Computed values

Task: estimate the PBEsol + SOC result for Rh₃Zn₂Sn (P3̄m1).
Answer: a-axis plasma energy 4.7 eV and c-axis plasma frequency 4.0 eV

Task: estimate the r²SCAN + SOC result for negative charge carriers (e⁻) in SrHfSiO₅ (C2/c).
Answer: thermopower S with 1e+18 carriers/cm³ at 300 K -468 μV K⁻¹, thermopower S with 1e+19 carriers/cm³ at 300 K -274 μV K⁻¹, thermopower S with 1e+20 carriers/cm³ at 300 K -110 μV K⁻¹ and thermopower S with 1e+21 carriers/cm³ at 300 K -42 μV K⁻¹

Q: What does r²SCAN + SOC give for GaAlSb2 (R3m) (remark: The undoped crystal's own electrons and holes change the coefficient by 10 μV/K or more up to 10¹⁸ per cm³ at 600 K and up to 10¹⁹ at 900 K, and the second set's often at heavier doping and lower temperature too. Those values hang on the gap, and on giving electrons and holes the same relaxation time. r2SCAN usually makes a gap too narrow. HSE06 gives these bands a gap of 0.81 eV)?
A: The Seebeck coefficient Sa of the undoped material at 300 K is -591 μV K⁻¹, the Seebeck coefficient Sa of the undoped material at 600 K is -304 μV K⁻¹, the Seebeck coefficient Sa of the undoped material at 900 K is -213 μV K⁻¹, the Sc (undoped, 300 K) is -397 μV K⁻¹, the Sc (undoped, 600 K) is -140 μV K⁻¹ and the Sc (undoped, 900 K) is -93 μV K⁻¹.

Q: What does r²SCAN+U give for BaMnP₂O₇ (P2₁/c) (evaluated at temperature T = 300 K)?
A: The frequency ω at which the normalized cumulative κL reaches 50% is 41 cm⁻¹ and the frequency ω at which the normalized cumulative κL reaches 90% is 144 cm⁻¹.

Q: What does PBEsol+U give for clinopyroxene CaMnSi₂O₆?
A: The low-frequency dielectric constant is 9.6.

Task: estimate the r2SCAN meta-GGA result for YBiMg₂O₆ (R3).
Answer: vibrational free energy at 50 K 65 meV per atom, vibrational free energy at 100 K 64 meV per atom, vibrational free energy at 200 K 56 meV per atom, vibrational free energy at 298 K 41 meV per atom, vibrational free energy at 600 K -42 meV per atom and vibrational free energy at 1000 K -209 meV per atom

Task: estimate the r2SCAN meta-GGA result for baddeleyite-type ScOF.
Answer: vibrational frequency with the highest IR intensity 391 cm⁻¹, band strength A of the most intense IR absorption 726 km/mol, sum of IR intensities 2249 km/mol and ωLO,max 733 cm⁻¹

Q: What does r2SCAN meta-GGA give for Sr₃IrO₆ (R3̄) (evaluated at temperature T = 600 K)?
A: The lattice thermal conductivity κL is 2.9 W/m·K, the κL (isotopically pure) is 2.9 W/m·K, the κL at 100 nm grain size is 2.1 W/m·K, the lattice thermal diffusivity is 1.2 mm²/s, the CV per unit volume is 2.46 MJ/(m³ K) and the anharmonic phonon linewidth as a percentage of phonon frequency (weighted by heat capacity) is 4.3.

Task: estimate the r2SCAN meta-GGA result for ZnS (P3m1).
Answer: maximum longitudinal piezoelectric stress coefficient 0.16 C/m², highest longitudinal piezoelectric charge constant d 1.7 pC/N, maximum shear piezoelectric coefficient d 3.0 pC/N, hydrostatic charge coefficient dh (absolute value) 0.2 pC/N, longitudinal piezoelectric g constant maximised over direction 21.9 mV m/N and largest electromechanical coupling k_t² 0.2 %

Task: estimate the r2SCAN meta-GGA result for ferroelectric RbH2PO4 (Fdd2).
Answer: powder d_eff 0.39 pm/V, maximum SHG coefficient d for parallel pump and harmonic polarizations 0.65 pm/V and Miller's ratio 0.204 pm/V

Q: What does r²SCAN + SOC give for Ag₄TeO₅ (I4/m) (remark: The undoped crystal's own electrons and holes change the coefficient by 10 μV/K or more up to 10¹⁹ per cm³ at 300 K, up to 10²¹ at 600 K and up to 10²¹ at 900 K, and the second set's often at heavier doping and lower temperature too. Those values, of which some even have their sign reversed, hang on the gap, and on giving electrons and holes the same relaxation time. r2SCAN usually makes a gap too narrow. HSE06 gives these bands a gap of 0.86 eV)?
A: The thermopower of the undoped material at 300 K assuming DOS-proportional scattering is -221 μV K⁻¹, the thermopower of the undoped material at 600 K assuming DOS-proportional scattering is -129 μV K⁻¹ and the thermopower of the undoped material at 900 K assuming DOS-proportional scattering is -103 μV K⁻¹.

Q: What does r2SCAN meta-GGA give for 1:2 ordered perovskite Ba₃MgNb₂O₉?
A: The mean Ba on-site force constant is 113 N/m, the mean Mg on-site force constant is 140 N/m, the mean Nb on-site force constant is 472 N/m and the mean O on-site force constant is 176 N/m.

Q: What does r2SCAN meta-GGA give for ScGa(BO3)2 (R-3)?
A: The mean Sc on-site force constant is 232 N/m, the mean Ga on-site force constant is 259 N/m, the mean B on-site force constant is 620 N/m and the mean O on-site force constant is 346 N/m.

Q: What does r²SCAN + SOC give for holes in the valence band of Sn₃GeO₈ (Immm)?
A: The thermopower S with 1e+18 carriers/cm³ at 300 K is 544 μV K⁻¹, the thermopower S with 1e+19 carriers/cm³ at 300 K is 347 μV K⁻¹, the thermopower S with 1e+20 carriers/cm³ at 300 K is 164 μV K⁻¹ and the thermopower S with 1e+21 carriers/cm³ at 300 K is 50 μV K⁻¹.

Task: estimate the r2SCAN meta-GGA result for Na2ZnSi3O8 (P21) (remark: signs depend on the cell's orientation).
Answer: electro-optic tensor element r63 0.10 pm/V and electro-optic tensor element r43 -0.06 pm/V

Q: What does r2SCAN meta-GGA give for Pt₆Si₅ (P2₁/m)?
A: The mean Pt on-site force constant is 187 N/m and the mean Si on-site force constant is 172 N/m.